orthorhombic Y12Co5Ga in Immm, orthorhombic was studied in r2SCAN, where its mean Bader basin volume (Y) equals 20.5 Å³, its mean Bader basin volume (Co) equals 28.0 Å³ and its mean Bader basin volume (Ga) equals 42.2 Å³. hexagonal Y3WO6(BO3) in P63, hexagonal was studied in r2SCAN, where its bulk over shear modulus equals 1.93, its longitudinal sound speed equals 5.93 km/s, its transverse sound speed equals 3.28 km/s, its mean sound speed equals 3.66 km/s, its Debye temperature equals 478 K and its minimum lattice thermal conductivity equals 1.3 W/(m K). monoclinic Ga(NH3)2Cl3 in C2/m, monoclinic was studied in r2SCAN+rVV10, where its electron effective mass equals 0.47 m_e. Within r2SCAN, orthorhombic ScNi2In in Pmma, orthorhombic is found to have a colour CIELAB (L*) of 80, a colour CIELAB (a*) of 0.00, a colour CIELAB (b*) of 3 and a colour CIELAB (C*) of 3. Within r2SCAN, orthorhombic Zr3RhC in Cmcm, orthorhombic is found to have a states at the Fermi level per eV per atom of its element (Zr 4d) of 1.07, a states at the Fermi level per eV per atom of its element (Rh 4d) of 0.50 and a states at the Fermi level per eV per atom of its element (C 2p) of 0.15. Within r2SCAN+rVV10 shifted to the HSE06 gap, monoclinic C8H9NS in P21/c, monoclinic is found to have a refractive index at 589 nm (along b) of 1.81, a refractive index at 589 nm (at 19° from c) of 1.88 and a refractive index at 589 nm (at 24° from a) of 1.97. V2ZnAl in P4/mmm was studied in r2SCAN, where its unscreened plasma energy of free electrons equals 3.55 eV, its least unscreened plasma energy over polarisations equals 3.26 eV, its lowest plasmon equals 16.95 eV, its sunlight absorbed by an opaque piece equals 48 %, its daylight through a 10 nm film equals 17 % and its width of hyperbolic range equals 0.00 eV. Within r2SCAN, orthorhombic LaRuAl4 in Pmma, orthorhombic is found to have a unscreened plasma energy of free electrons of 3.51 eV, a least unscreened plasma energy over polarisations of 3.19 eV, a lowest plasmon of 14.80 eV, a sunlight absorbed by an opaque piece of 47 %, a daylight through a 10 nm film of 22 % and a width of hyperbolic range of 0.00 eV.